First-principles data

Calculations on gaseous NCl2Br (name: bromodichloroamine) with binary-encounter-Bethe (BEB) theory on G0W0 levels//ωB97X-D3(BJ) (remark: not checked against measurements) yield an electron-impact ionization rate coefficient (Maxwellian electrons, kT = 2 eV) of 2.8e-16 m³/s, an electron-impact ionization rate coefficient (Maxwellian electrons, kT = 3 eV) of 2.5e-15 m³/s, an electron-impact ionization rate coefficient (Maxwellian electrons, kT = 5 eV) of 1.7e-14 m³/s and an electron-impact ionization rate coefficient (Maxwellian electrons, kT = 10 eV) of 9e-14 m³/s. With LAK on r²SCAN geometries, we obtain for an O atom (bonded to 2 Ga and 2 Zn; 3.96 Å from the defect) at interstitial H (charge -1; as a hydroxyl; nearest metals Ga at 2.3 Å, Zn at 2.4 Å, Zn at 2.6 Å, Zn at 2.7 Å and Zn at 3.0 Å) in a-GaZnO (Ga:Zn = 1:2) (remark: such values missed their lab check; a learned potential made the glass; metals trap two of the electrons, and in HSE06 such forms are almost never as stable as charge +1; includes a lasting rearrangement of the glass) a quadrupole coupling C_Q of ¹⁷O of 2.89 MHz. With binary-encounter-Bethe (BEB) theory on G0W0 levels//ωB97X-D3(BJ), we obtain for gaseous V(SiH3)3 (name: tris(silyl)vanadium) (remark: not checked against measurements) a peak total electron-impact ionization cross section of 20.4 Å² and an electron energy at the peak of the ionization cross section of 59 eV. With harmonic transition-state theory on rev-vdW-DF2, we obtain for Rh–CF3C(O)CC(CF3)O bond cleavage in Rh(CF3C(O)CC(CF3)O)(CO)2*, yielding Rh(CO)2* and CF3C(O)CC(CF3)O*, on Rh(111) (remark: this method missed its lab check on barriers; a ligand is bound by another atom than usual; the saddle has no imaginary mode on a rigid slab; the barrier may be far too high, as the path may not begin at the reactant's lowest pose) a log10 of the backward rate constant in s⁻¹ (300 °C, per site at unit coverages) of 9.9. Calculations on C on O's site next to Sr on Zr's site in monoclinic ZrO2 (P21/c) (in its lowest form at each charge) with HSE06 (remark: its two charges lie on unlike sites or axes; not checked against measurements) yield a transition level above valence band (0/-1) of 3.34 eV, a pressure coefficient of the transition level's height above the valence band (0/-1) of 14 meV/GPa and a pressure coefficient of the transition level's depth below the conduction band (0/-1) of -17 meV/GPa. Calculations on Al(CH3)3 adsorbed on Mo(110) with an Cl precoverage of 8.0 nm⁻² (cell cross-section 1.12 nm^2) with rev-vdW-DF2 (remark: this method missed its lab check on clean surfaces) yield an adsorption energy (negative if bound) of -0.50 eV. Calculations on an O atom (bonded to 1 In and 2 Ga at 1.81 to 2.27 Å) in a-InGaO (In:Ga = 1:1) (melt-quench model no. 7, without defects) with r²SCAN with semicore states (remark: such values missed their lab check; a learned potential made the glass) yield a quadrupole coupling C_Q of ¹⁷O of 3.87 MHz. Calculations on an N atom (bonded to 2 C and Sn, and to Mg of the surface; one of 3 alike) of intact adsorbed Sn(NMe2)4 on clean MgO(100) (θ = 0.71 nm⁻²) with r²SCAN+rVV10 yield a shortest bond length N-C of 1.46 Å, a longest bond length N-C of 1.47 Å, a bond length N-Sn of 2.15 Å, a bond length N-Mg (to the surface) of 2.27 Å and a height above the adsorbate-free surface's top heavy atom of 2.4 Å. Calculations on the elementary step AlH(CH3)2Cl* → AlH(CH3)Cl* + CH3* on RuAl(110) with mixed Al/Ru termination with optB88-vdW//rev-vdW-DF2 (remark: the same calculation in rev-vdW-DF2 missed its lab check; only an estimate, as no saddle converged; further bonds break past the saddle) yield an activation barrier from the adsorbed reactant of 0.07 eV. Calculations on a Ta_Si center in zinc-blende Ge0.5Si0.5 (best-case growth conditions for incorporation, μ_Ta = -1.38 eV and μ_Si = 0 eV with the elemental standard states as zero) with r²SCAN with HSE06 band edges (remark: not checked against measurements) yield a formation energy with Fermi level at valence band top (charge -1) of 5.28 eV. With HSE06 on r²SCAN geometries, we obtain for an O atom (of a hydroxyl; neighbours Ga at 2.02 Å (which has 5 O), Zn at 2.04 Å (3 O), In at 2.29 Å (6 O); H at 0.974 Å; 0.97 Å from the defect) at interstitial H (charge -1; as a hydroxyl; nearest metals Zn at 2.3 Å, Ga at 2.3 Å, In at 2.5 Å, Ga at 2.8 Å and Ga at 3.0 Å) in amorphous 1:4:1 indium-gallium-zinc oxide (remark: such values missed their lab check; a learned potential made the glass; metals trap two of the electrons, and in HSE06 such forms are almost never as stable as charge +1) a quadrupole coupling C_Q of ¹⁷O of -5.20 MHz and a field-gradient asymmetry η of 0.21. With r²SCAN with a full core hole, we obtain for an O atom (neighbours Ga at 1.90 Å (which has 4 O), Ga at 1.93 Å (4 O), Zn at 2.04 Å (4 O), In at 2.33 Å (5 O); 3.16 Å from the defect) at an O vacancy (charge 0; the missing O was bonded to 2 In and 2 Zn; nearest metals In at 1.5 Å, Zn at 1.8 Å, Zn at 2.2 Å, Ga at 3.0 Å and In at 3.1 Å) in amorphous 1:1:4 indium-gallium-zinc oxide (remark: such values missed their lab check; a learned potential made the glass) a shift of the onset of the O K-edge absorption (relative to the same atom without the defect) of 0.86 eV and a shift of the centroid of the O K-edge absorption (relative to the same atom without the defect) of 0.29 eV. With optB86b-vdW on r²SCAN geometries, we obtain for Fe migration by the interstitial mechanism in NbB2 (P6/mmm) (remark: not checked against measurements) a migration barrier (within the (001) plane) of 1.91 eV, a migration barrier (in all three dimensions) of 2.49 eV, a solution energy at the highest saddle (against bulk Fe) of 6.72 eV, an energy of the true interstitial above the lowest form, where it takes a host atom's site of 1.79 eV and a migration barrier as a true interstitial, never resting on a host atom's site of 0.12 eV. Calculations on H in place of one Mo atom 4.6 Å below the Si-terminated hexagonal MoSi2(10-11) surface (H sits at the side of the vacancy, whose formation is included) with rev-vdW-DF2 yield a height of H above the clean surface's top atoms of -3.54 Å, a displacement of H from the lattice site of 1.37 Å, a distance from H to the nearest Si of 1.71 Å, a Bader charge of H of -0.62 e and a largest displacement of a host atom of 0.15 Å. Calculations on B_Ga–V_Ga in wurtzite gallium nitride (lowest formation energy configuration for each q) with HSE06 (remark: not checked against measurements) yield a relaxation volume (charge -2, Fermi level at the valence band top) of -9.3 Å³, a relaxation volume (charge -2, Fermi level at the conduction band bottom) of -21.5 Å³, a slope of the formation energy with tensile biaxial strain in the (001) plane (charge -2, Fermi level at the valence band top) of 197 meV/%, a slope of the formation energy with tensile strain under uniaxial stress along [100] (charge -2, Fermi level at the valence band top, minimum over orientations) of 33 meV/% and a slope of the formation energy with tensile strain under uniaxial stress along [100] (charge -2, Fermi level at the valence band top, maximum over orientations) of 89 meV/%. With rev-vdW-DF2, we obtain for the elementary step AlH(CH3)2* → Al(CH3)2* + H* on IrAl(110) (Al/Ir termination, Ir precoverage 15.6 nm⁻²) (cell cross-section 1.02 nm^2) (remark: this method missed its lab check on clean surfaces' barriers; an adsorbed state may be short-lived) a reverse activation barrier from the separately adsorbed products of 0.53 eV.